First-principles data

amorphous phase of InGaZnO$_{4}$ (3 K/ps quench), Ga atom (with a share of the trapped electrons; neighbours O at 1.84, 1.87 and 1.89 Å; nearest metal In at 2.82 Å; 1.68 Å from the defect) at an O vacancy (charge 0; the missing O was bonded to 1 In and 2 Ga; nearest metals Ga at 1.7 Å, In at 1.9 Å, Ga at 2.4 Å, In at 3.3 Å and Ga at 3.4 Å) / HSE06 on r2SCAN geometries (remark: such values missed their lab check; a learned potential made the glass; the sign means little, as η is near 1) / ⁷¹Ga NMR quadrupolar coupling parameter C_Q 11.6 MHz / quadrupole asymmetry parameter η 0.92